Calculations on CoNi2Cu2 (R3m) with r²SCAN yield a net moment of 0.58 μB/atom. Calculations on Sr3GdMn4O12 (Pm) with PBE+U yield a net moment of 1.00 μB/atom.